Computed values

bare Al(111), surface Al atom (bonded to 6 Al, and to 2 O of the adsorbate; 0.4 Å above the adsorbate-free surface's top heavy atom) beside reacted H2O2 (split into H2O (on Al) and O (on Al)), coverage 0.91 per nm² by RPBE ΔSCF on r²SCAN+rVV10 geometries (remark: its lab check passed, but had no case like this; other products may be lower) -> Al 2p3/2 binding energy (referenced to the Fermi level, calibrated to one measured line) 73.65 eV, binding energy offset of the aluminum 2p3/2 photoemission peak from the substrate's own peak 1.00 eV
bare (110) face of NiAl, surface Al atom (bonded to 6 Ni and 3 Al, and to Cl of the adsorbate; 0.1 Å above the adsorbate-free surface's top heavy atom) beside intact adsorbed WOCl4, coverage 1.08 per nm² by r²SCAN ΔSCF on r²SCAN+rVV10 geometries (remark: its lab check passed, but had no case like this; partly dissociated, with a bond stretched by over 18%; its calibration, in a metal, may not carry over) -> Al 2p3/2 binding energy (referenced to the Fermi level, calibrated to one measured line) 72.89 eV
clean (100) surface of germanium with p(2×2) ordering of buckled dimers, Al atom (in C4H10Al; bonded to 2 C, and to Ge of the surface) of reacted AlEt3 (split into C4H10Al (on Ge) and C2H5 (on Ge)), coverage 0.78 per nm² by HSE06 ΔSCF on r²SCAN+rVV10 geometries (remark: its lab check passed, but had no case like this; its calibration, in a metal, may not carry over; other products may be lower) -> Al 2p3/2 binding energy (referenced to the vacuum level of the adsorbate-free surface, calibrated to one measured line) 77.79 eV
bare amorphous Al2O3, surface Al atom (bonded to 4 O; 2.2 Å below the adsorbate-free surface's top heavy atom) beside intact adsorbed pyridine, coverage 0.90 per nm² by PBEsol ΔSCF on r²SCAN+rVV10 geometries (remark: one small patch, and a learned potential made the glass; its calibration, in a metal, may not carry over; a bond of the surface opens) -> Al 2p3/2 binding energy (referenced to the vacuum level of the adsorbate-free surface, calibrated to one measured line) 80.13 eV
hydroxylated hexagonal La$_{2}$O$_{3}$(0001) (10.0 OH/nm²), Al atom (in AlClHO; bonded to O and Cl, and to 2 O of the surface) of the adsorbed product of the step O-AlMeCl* + H2O → O-AlCl(OH)* + CH4 (earlier: AlMe2Cl monomer binds at O-H and loses Me as CH4), coverage 0.83 per nm² by HSE06 ΔSCF on r²SCAN+rVV10 geometries (remark: its lab check passed, but had no case like this; one of several forms of this termination; the surface is metastable, as it has a lower form; its calibration, in a metal, may not carry over; the product may have lower forms; a little less sure, as it converged slowly) -> Al 2p3/2 binding energy (referenced to the vacuum level of the adsorbate-free surface, calibrated to one measured line) 77.42 eV
0.5 ML O(3-fold hollow)/W(110)-(2×1), Al atom (in C2H6Al; bonded to 2 C, and to 2 O of the surface) of the adsorbed product of the step AlMe3 → AlMe2* + Me*, coverage 0.88 per nm² by PBEsol ΔSCF on r²SCAN+rVV10 geometries (remark: its lab check passed, but had no case like this; its calibration, in a metal, may not carry over; the product may have lower forms) -> Al 2p3/2 binding energy (referenced to the Fermi level, calibrated to one measured line) 73.25 eV
AlN(0001) surface with three F atoms per four surface Al atoms, surface Al atom (bonded to F and 3 N; 1.7 Å below the adsorbate-free surface's top heavy atom; one of 2 alike) beside reacted InMe3 (split into C2H6In (on Al and F) and CH3 (on Al)), coverage 1.00 per nm² by PBEsol ΔSCF on r²SCAN+rVV10 geometries (remark: its lab check passed, but had no case like this; the slab has an unscreened polarization field; the slab's own field lowers the top's lines by roughly 0.55 eV against the substrate's; its calibration, in a metal, may not carry over; other products may be lower) -> Al 2p3/2 binding energy (referenced to the vacuum level of the adsorbate-free surface, calibrated to one measured line) 79.37 eV
(3OH + H$_{2}$O)/GaN(0001) with one adsorbate on each top-layer Ga, Al atom (in C2H6Al; bonded to 2 C, and to 2 O of the surface) of the adsorbed product of the step O-H* + AlMe3 → O-AlMe2* + CH4, coverage 0.95 per nm² by HSE06 ΔSCF on r²SCAN+rVV10 geometries (remark: its lab check passed, but had no case like this; the slab has an unscreened polarization field; the surface is metastable, as it has a lower form; the slab's own field lowers the top's lines by roughly 0.2 eV against the substrate's; its calibration, in a metal, may not carry over; the product may have lower forms) -> Al 2p3/2 binding energy (referenced to the vacuum level of the adsorbate-free surface, calibrated to one measured line) 78.25 eV
TiN(111) with a complete NH monolayer at the would-be N positions, Al atom (in C2H6Al; bonded to 2 C, and to 2 N of the surface) of the adsorbed product of the step N-H* + AlMe3 → N-AlMe2* + CH4, coverage 1.08 per nm² by r²SCAN ΔSCF on r²SCAN+rVV10 geometries (remark: its lab check passed, but had no case like this; an idealized termination; its calibration, in a metal, may not carry over; the product may have lower forms) -> Al 2p3/2 binding energy (referenced to the Fermi level, calibrated to one measured line) 73.11 eV
amorphous InGaZnO4 with 6.9 OH per nm², Al atom (in C2H5Al; bonded to C, and to 3 O of the surface) of the adsorbed product of the step O-H* + O-AlEt2* → (O)2AlEt* + C2H6 (earlier: AlEt3 monomer binds at O-H and loses Et as C2H6), coverage 0.86 per nm² by r²SCAN ΔSCF on r²SCAN+rVV10 geometries (remark: its lab check passed, but had no case like this; one small patch, and a learned potential made the glass; the surface is metastable, as it has a lower form; its calibration, in a metal, may not carry over; the product may have lower forms) -> Al 2p3/2 binding energy (referenced to the vacuum level of the adsorbate-free surface, calibrated to one measured line) 78.00 eV